Calculated properties

ordered Al2Ge0.5Si0.5As2 (space group R3m), temperature: 300, mass of: Si, mass: 69.7 by Boltzmann equation in r²SCAN, with Si's mass set to 69.7 => off-diagonal share of the phonon thermal conductivity at room temperature from r2SCAN Boltzmann transport with one atomic species assigned a different mass 0.25 %, Γ_4ph/Γ_total of heat-carrying phonons at room temperature (r2SCAN, BTE, mass of one element changed) 11.6 %, mean free path Λ_50 at which the normalized cumulative κ_lat reaches 0.5 (r²SCAN BTE, one element's mass modified, T = 300 K) 241.5 nm, a-axis lattice thermal conductivity κ_lat at room temperature with mass substitution on one element (r2SCAN, phonon BTE) 63.24 W/m·K, b-direction κ_ph at room temperature from the Peierls–Boltzmann equation at the r²SCAN level, with one element assigned a different atomic mass 63.24 W/m·K, phonon thermal conductivity in the c direction at room temperature from the BTE with r2SCAN force constants and one element assigned a different mass 43.51 W/m·K
scandium tellurate (space group P4_2/mnm), temperature: 300, mass of: Te, mass: 183.8 by Boltzmann equation in r²SCAN, with Te's mass set to 183.8 => off-diagonal share of the phonon thermal conductivity at room temperature from r2SCAN Boltzmann transport with one atomic species assigned a different mass 2.37 %, Γ_4ph/Γ_total of heat-carrying phonons at room temperature (r2SCAN, BTE, mass of one element changed) 2.6 %, mean free path Λ_50 at which the normalized cumulative κ_lat reaches 0.5 (r²SCAN BTE, one element's mass modified, T = 300 K) 79.9 nm, a-axis lattice thermal conductivity κ_lat at room temperature with mass substitution on one element (r2SCAN, phonon BTE) 17.44 W/m·K, b-direction κ_ph at room temperature from the Peierls–Boltzmann equation at the r²SCAN level, with one element assigned a different atomic mass 17.44 W/m·K, phonon thermal conductivity in the c direction at room temperature from the BTE with r2SCAN force constants and one element assigned a different mass 17.63 W/m·K
LiZrPdIn (space group F-43m), temperature: 300, mass of: Zr, mass: 178.5 by Boltzmann equation in r²SCAN, with Zr's mass set to 178.5 => off-diagonal share of the phonon thermal conductivity at room temperature from r2SCAN Boltzmann transport with one atomic species assigned a different mass 1.82 %, Γ_4ph/Γ_total of heat-carrying phonons at room temperature (r2SCAN, BTE, mass of one element changed) 13.2 %, mean free path Λ_50 at which the normalized cumulative κ_lat reaches 0.5 (r²SCAN BTE, one element's mass modified, T = 300 K) 31.7 nm, a-axis lattice thermal conductivity κ_lat at room temperature with mass substitution on one element (r2SCAN, phonon BTE) 10.89 W/m·K, b-direction κ_ph at room temperature from the Peierls–Boltzmann equation at the r²SCAN level, with one element assigned a different atomic mass 10.89 W/m·K, phonon thermal conductivity in the c direction at room temperature from the BTE with r2SCAN force constants and one element assigned a different mass 10.89 W/m·K
LaAl3O6 (space group C2/m), temperature: 300, mass of: Al, mass: 58.9 by Boltzmann equation in r²SCAN, with Al's mass set to 58.9 => off-diagonal share of the phonon thermal conductivity at room temperature from r2SCAN Boltzmann transport with one atomic species assigned a different mass 2.94 %, Γ_4ph/Γ_total of heat-carrying phonons at room temperature (r2SCAN, BTE, mass of one element changed) 3.3 %, mean free path Λ_50 at which the normalized cumulative κ_lat reaches 0.5 (r²SCAN BTE, one element's mass modified, T = 300 K) 22.9 nm, a-axis lattice thermal conductivity κ_lat at room temperature with mass substitution on one element (r2SCAN, phonon BTE) 14.43 W/m·K, b-direction κ_ph at room temperature from the Peierls–Boltzmann equation at the r²SCAN level, with one element assigned a different atomic mass 12.78 W/m·K, phonon thermal conductivity in the c direction at room temperature from the BTE with r2SCAN force constants and one element assigned a different mass 11.38 W/m·K